{"formula": "orthorhombic Al1 As2 Bi3 Ga4", "sg": "Imm2, #44", "xc": "HISS", "average volume per atom [Å^3/atom]": 27}
{"formula": "rhombohedral As2 Ga4 In1 Sb3", "sg": "R3m, #160", "case": "-0.75% uniaxial strain along [0001]", "xc": "PET-OMat-S (machine-learned potential)", "average volume per atom [Å^3/atom]": 29}
{"formula": "monoclinic Pb1 S1 Se1 Sn1", "sg": "P2/m, #10", "xc": "HSE06", "average volume per atom [Å^3/atom]": 27}
{"formula": "orthorhombic Ge2 Hf1 O8 Si1", "sg": "Cmmm, #65", "xc": "LDA", "average volume per atom [Å^3/atom]": 10}
{"formula": "ScRhNiCu", "sg": "F-43m", "xc": "LAK", "average volume per atom [Å^3/atom]": 15}
{"formula": "tetragonal Al1 Cu2 Ta1", "sg": "P4/mmm, #123", "xc": "LDA", "average volume per atom [Å^3/atom]": 14}
{"formula": "hexagonal Cu1 La1 Pb1", "sg": "P6_3mc, #186", "xc": "PET-OMAD-S (machine-learned potential)", "average volume per atom [Å^3/atom]": 24}
{"formula": "BaCuSeF", "sg": "P4/nmm", "xc": "HSE06", "average volume per atom [Å^3/atom]": 21}
{"formula": "tetragonal Ge2 Ru2 Sr1 Y1", "sg": "P4mm, #99", "xc": "MS0", "average volume per atom [Å^3/atom]": 22}
{"formula": "cubic Ca6 O8 Ti1", "sg": "Fm-3m, #225", "xc": "PBEsol", "average volume per atom [Å^3/atom]": 14}
{"formula": "rhombohedral germanium carbide", "sg": "R-3m, #166", "case": "-1% biaxial strain in the (0001) plane", "xc": "PBEsol+D3(BJ)", "average volume per atom [Å^3/atom]": 12}
{"formula": "tetragonal B3 N2 P1", "sg": "I-4m2, #119", "case": "+1.5% biaxial strain in the (110) plane", "xc": "GFN1-xTB (tight binding)", "average volume per atom [Å^3/atom]": 8}
{"formula": "monoclinic Ag1 Cu1 Fr1 Rb1 Te2", "sg": "C2/m, #12", "xc": "HSEsol", "average volume per atom [Å^3/atom]": 34}
{"formula": "tetragonal Mg1 S2 Zn1", "sg": "P4/mmm, #123", "xc": "HSE06", "average volume per atom [Å^3/atom]": 17}
{"formula": "RbKNa4H6", "sg": "C2/m", "xc": "LDA", "average volume per atom [Å^3/atom]": 16}
{"formula": "Ag3InGa2O6", "sg": "C2/m", "xc": "MACE-MPA-0 (machine-learned potential)", "average volume per atom [Å^3/atom]": 13}
{"formula": "hexagonal Ga1 Sn1 Ti4", "sg": "P-6m2, #187", "case": "-3% biaxial strain in the (11-20) plane", "xc": "PBEsol", "average volume per atom [Å^3/atom]": 16}
{"formula": "trigonal Hf2 S3 Se3 Sn1", "sg": "P3m1, #156", "xc": "r²SCAN+D3(BJ)", "average volume per atom [Å^3/atom]": 24}
{"formula": "SrAl2C2", "sg": "P-3m1", "case": "-0.5% biaxial strain in the (0001) plane", "xc": "PBEsol", "average volume per atom [Å^3/atom]": 14}
{"formula": "tetragonal Ge2 Lu2 Nb1 Ti1", "sg": "P-4m2, #115", "xc": "HISS", "average volume per atom [Å^3/atom]": 20}
{"formula": "tetragonal Ni2 Rh1 Ta1", "sg": "P4/mmm, #123", "xc": "PBEsol", "average volume per atom [Å^3/atom]": 13}
{"formula": "trigonal Al4 Ga1 In1 P6", "sg": "P3m1, #156", "xc": "PBEsol", "average volume per atom [Å^3/atom]": 21}
{"formula": "orthorhombic Fe1 Nb1 V1", "sg": "Imma, #74", "case": "+2.4% biaxial strain in the (010) plane", "xc": "PBEsol", "average volume per atom [Å^3/atom]": 14}
{"formula": "MnNi4", "sg": "Immm", "xc": "MACE-MPA-0 (machine-learned potential)", "average volume per atom [Å^3/atom]": 11}